DFT results

MoLi2Na2O4 [No. 12] | GGA-PBEsol | density of states N(E) averaged over approximately E_F ± 0.2 eV 0.363 states/eV per atom | degree of spin polarisation around E_F 97.55 %
Al3AuIn3Ge2 [No. 189] | GGA-PBEsol (remark: doubtful) | density of states N(E) averaged over approximately E_F ± 0.2 eV 0.357 states/eV per atom
In2ZnNb3 [No. 123] | r2SCAN meta-GGA | density of states N(E) averaged over approximately E_F ± 0.2 eV 0.400 states/eV per atom
NiFe7 [No. 47] | r2SCAN meta-GGA | density of states N(E) averaged over approximately E_F ± 0.2 eV 0.546 states/eV per atom | degree of spin polarisation around E_F -50.89 % | largest on-site spin moment 2.998 μB
CoIrSi [No. 129] | GGA-PBEsol | density of states N(E) averaged over approximately E_F ± 0.2 eV 1.170 states/eV per atom | polycrystalline shear modulus in the Voigt-Reuss-Hill approximation 88.01 GPa | Young's modulus (Voigt–Reuss–Hill average) 238.6 GPa | elastic constant C11 374.4 GPa | elastic constant C12 218.0 GPa | elastic constant C13 201.7 GPa
Ag2NiCo [No. 187] | r2SCAN meta-GGA | density of states N(E) averaged over approximately E_F ± 0.2 eV 0.710 states/eV per atom | degree of spin polarisation around E_F -58.03 % | largest on-site spin moment 1.976 μB
CuCd5 [No. 65], at 4 GPa | GGA-PBEsol | density of states N(E) averaged over approximately E_F ± 0.2 eV 0.334 states/eV per atom
FePt [R-3m] | rMS-RPBEl | density of states N(E) averaged over approximately E_F ± 0.2 eV 0.760 states/eV per atom | mean carrier speed at the Fermi energy 4.661 10⁵ m/s | degree of spin polarisation around E_F -53.21 % | largest on-site spin moment 3.020 μB [experiment: FePt (CuAuI type, P4/mmm): ordered moment = 2.8 μB (for Fe, 300 K, ordered, moment parallel to c, neutron diffraction)]
AgCuSe6 [C2/m], -2% biaxial strain in the (100) plane | rev-vdW-DF2 | density of states N(E) averaged over approximately E_F ± 0.2 eV 0.371 states/eV per atom | E_strain 2.886 meV/atom | direction-averaged in-plane stress σ_ip (positive for tension) -0.914 GPa
rutile-type IrO2, +4.5% shear strain between [110] and [001] | GGA-PBEsol | density of states N(E) averaged over approximately E_F ± 0.2 eV 0.481 states/eV per atom | E_strain 7.446 meV/atom | shearing stress (τ) 4.982 GPa
NiCoNb [No. 63] | HSE06 hybrid DFT | density of states N(E) averaged over approximately E_F ± 0.2 eV 0.426 states/eV per atom | polycrystalline shear modulus in the Voigt-Reuss-Hill approximation 89.90 GPa | Young's modulus (Voigt–Reuss–Hill average) 239.6 GPa | Poisson's ratio (Hill) 0.333 | longitudinal sound velocity v_l (polycrystalline) 6.234 km s⁻¹ | polycrystalline transverse sound velocity 3.123 km s⁻¹
Ga2Au2LuMg2 [No. 166] | MS2 | density of states N(E) averaged over approximately E_F ± 0.2 eV 0.433 states/eV per atom
InFeMn6O2 [No. 225] | revTPSS | density of states N(E) averaged over approximately E_F ± 0.2 eV 0.571 states/eV per atom | degree of spin polarisation around E_F 1.95 % | largest on-site spin moment 3.279 μB
BiTiCa2O6 [No. 146] | DFT-LDA | density of states N(E) averaged over approximately E_F ± 0.2 eV 0.337 states/eV per atom
Ni5GaP [P4/mmm], -0.8% biaxial strain in the (100) plane | GGA-PBEsol | density of states N(E) averaged over approximately E_F ± 0.2 eV 0.178 states/eV per atom | E_strain 1.465 meV/atom | direction-averaged in-plane stress σ_ip (positive for tension) -2.679 GPa
In2Hf2C [No. 166], -1.5% biaxial strain in the (0001) plane | GGA-PBEsol | density of states N(E) averaged over approximately E_F ± 0.2 eV 0.439 states/eV per atom | E_strain 7.031 meV/atom | direction-averaged in-plane stress σ_ip (positive for tension) -3.801 GPa
Sn8PdNi [No. 21] | r2SCAN meta-GGA (remark: doubtful) | density of states N(E) averaged over approximately E_F ± 0.2 eV 0.346 states/eV per atom
CoHfGe2 [No. 129] | DFT-LDA | density of states N(E) averaged over approximately E_F ± 0.2 eV 0.522 states/eV per atom
Ru2Co3Rh [Pmm2] | GGA-PBEsol | density of states N(E) averaged over approximately E_F ± 0.2 eV 1.438 states/eV per atom | largest on-site spin moment 1.281 μB
ZnSnPb2Te4 [No. 123], at 4 GPa | GGA-PBEsol | density of states N(E) averaged over approximately E_F ± 0.2 eV 0.222 states/eV per atom
Cu3Co2Mo3 [No. 155] | r2SCAN meta-GGA (remark: doubtful: a missing or small moment may come from starting with too little spin, or none) | density of states N(E) averaged over approximately E_F ± 0.2 eV 0.955 states/eV per atom
Cu2CoSc3 [No. 123] | MGGAC | density of states N(E) averaged over approximately E_F ± 0.2 eV 0.594 states/eV per atom | largest on-site spin moment 1.276 μB
W5Ta4Al [No. 123] | GGA-PBEsol | density of states N(E) averaged over approximately E_F ± 0.2 eV 0.726 states/eV per atom
RuCaSi3 [No. 65] | optB86b-vdW | density of states N(E) averaged over approximately E_F ± 0.2 eV 0.469 states/eV per atom
Cd3V [No. 221], -1.5% uniaxial strain along [110] | BEEF-vdW (remark: not the ground state) | density of states N(E) averaged over approximately E_F ± 0.2 eV 0.808 states/eV per atom | mean carrier speed at the Fermi energy 4.046 10⁵ m/s | degree of spin polarisation around E_F 29.02 % | largest on-site spin moment 2.649 μB | E_strain 0.957 meV/atom | uniaxial stress σ (positive in tension) -1.035 GPa
ZnSi5 [No. 65] | GGA-PBEsol | density of states N(E) averaged over approximately E_F ± 0.2 eV 0.401 states/eV per atom
Mg6Cr [No. 225] | r2SCAN meta-GGA (remark: not the ground state) | density of states N(E) averaged over approximately E_F ± 0.2 eV 0.388 states/eV per atom | polycrystalline shear modulus in the Voigt-Reuss-Hill approximation 15.30 GPa | Young's modulus (Voigt–Reuss–Hill average) 40.46 GPa | elastic constant C11 43.29 GPa | elastic constant C12 35.34 GPa | elastic constant C44 34.23 GPa
SnTi2 [No. 194], +2.4% biaxial strain in the (10-10) plane, other dimensions held | r2SCAN+SOC | density of states N(E) averaged over approximately E_F ± 0.2 eV 0.544 states/eV per atom | E_strain 17.59 meV/atom | direction-averaged in-plane stress σ_ip (positive for tension) 6.118 GPa
Heusler SnCuNi2 | HSE06 hybrid DFT | density of states N(E) averaged over approximately E_F ± 0.2 eV 0.355 states/eV per atom | mean carrier speed at the Fermi energy 9.471 10⁵ m/s
ZnAu5Ag4 [No. 10], -0.5% uniaxial strain along [100] | GGA-PBEsol | density of states N(E) averaged over approximately E_F ± 0.2 eV 0.281 states/eV per atom | E_strain 0.179 meV/atom | uniaxial stress σ (positive in tension) -0.585 GPa
Zr3Hf3GeSi2 [No. 189] | HSE06 hybrid DFT (remark: doubtful) | density of states N(E) averaged over approximately E_F ± 0.2 eV 0.351 states/eV per atom
InAg [No. 99], started as P4mm | r2SCAN meta-GGA (remark: doubtful) | density of states N(E) averaged over approximately E_F ± 0.2 eV 0.376 states/eV per atom